PBEsol ΔSCF on HSE06 geometries predicts that a Hf atom (bonded to 5 O at 1.99 to 2.25 Å and 1 N at 2.25 Å; bonded to the added N; 0.6 Å into the amorphous HfO2 from the interface) at an O vacancy with added NH (charge 0; 1.0 Å into the amorphous In2O3 from the interface) in a stack of amorphous HfO2 on amorphous In2O3 (remark: atoms' shifts narrowly missed their lab check; one small model of the interface; the frozen core made Hf's shifts 21% too large in test molecules) has a core-level Hf 4f binding-energy shift (relative to the same atom without the defect) of 0.01 eV, an initial-state part of the Hf 4f shift (relative to the same atom without the defect) of 0.07 eV and a final-state (screening) part of the Hf 4f shift (relative to the same atom without the defect) of -0.06 eV.
LC-ωPBE-D3(BJ)/SMD//B3LYP-D4 predicts that the aqueous cleavage of the Si-O bond of Si(OH)2-O in the ring Si(OH)2O(SiH2O)2 (a cluster model of strained SiO2) by water (3 additional explicit water molecules, pure water, associative mechanism) (remark: this method missed its lab check) has a Gibbs energy of the reactant complex relative to the separated reactants (25 °C) of 16.3 kJ/mol, a Gibbs energy of the first transition state relative to the separated reactants (Si-O forms, 25 °C) of 49.8 kJ/mol, a Gibbs energy of the first intermediate relative to the separated reactants (adduct, 25 °C) of 45.5 kJ/mol, a Gibbs energy of the second intermediate relative to the separated reactants (adduct, 25 °C) of 81.3 kJ/mol and a Gibbs energy of the product complex relative to the separated reactants (25 °C) of 9.9 kJ/mol.
rev-vdW-DF2//r2SCAN+rVV10 gives the reaction [C11H19O2]* + HfCp(NMe2)3 → NMe2* + [C11H19O2]Hf(C5H5)(NMe2)2 (HfCp(NMe2)3 = (cyclopentadienyl)tris(dimethylamido)hafnium) at a full inhibitor layer of 2,2,6,6-tetramethyl-3,5-heptanedione (enol) (bound by Hthd + NH2* → C11H19O2* + NH3; 1.7 per nm²), less one molecule per cell, on amorphous Si3N4 with 4.3 NH2 and 4.3 NH per nm² (1.16 nm² cell) (remark: not checked against measurements; from a constrained structure, not a true saddle; its edge-sharing tetrahedra may be unusually reactive; one patch of a glass that a learned potential made; the reference layer relaxed to a lower form; the slab has a lower form) a transition-state energy (relative to the separated reactants) of 4.48 eV and an activation barrier (from the adsorbed state) of 5.31 eV.
CCSD(T)//ωB97X-D3(BJ) predicts that the gas-phase dissociative ionization e⁻ + MoMeF4 → MoMeF3⁺ + F + 2 e⁻ (remark: not checked against measurements) has a thermochemical threshold energy at 0 K of 12.92 eV.
HSE06 on r2SCAN geometries gives an O atom (bonded to 1 In, 1 Ga and 1 Zn at 1.85 to 2.11 Å) in amorphous InGaZnO4 of low density (5.24 g/cm³) (defect-free, quenched sample 7) (remark: such values missed their lab check; a learned potential made the glass) a quadrupole coupling C_Q of ¹⁷O of 5.45 MHz.
r2SCAN gives Mn substituting for Mo at the (110) stacking fault in MoSi2 (space group I4/mmm) (1/4[1-11] translation across the fault plane) (remark: not checked against measurements; the guest's magnetic state differs between sites) a segregation energy (on the site nearest the fault plane, negative if bound) of -0.077 eV.
PBE0-D3(BJ) gives the gas-phase reaction BiH2(OEt) → BiH2 + OEt (remark: not checked against measurements) a bond dissociation enthalpy at 298 K of 215.9 kJ/mol and a reaction entropy at 298 K and 1 bar of 175 J/(mol K).
PBEsol ΔSCF on r2SCAN+rVV10 geometries gives a C atom (in C5H9O2; bonded to 3 H and C; one of 3 alike) of reacted tBuCOOH (split into C5H9O2 (on Zr) and H (on O)) on ZrO2(-111) (monoclinic, hydroxylated, bridging OH at 4.5 nm⁻²) (surface coverage 0.75 nm⁻²) (remark: its lab check passed, but had no case like this; other products may be lower) a core-level C 1s binding energy (from the vacuum level of the adsorbate-free surface, calibrated to one measured line) of 289.76 eV.